DFT results

According to WC, the (0001) surface of CrRu3 (P63/mmc) (6.3 Å film) has a N(E) within ~0.2 eV of EF of 0.975 states/eV per atom, a DOS spin polarization near EF of -18.56 % and a largest local magnetic moment (spin contribution) of 1.627 μ_B.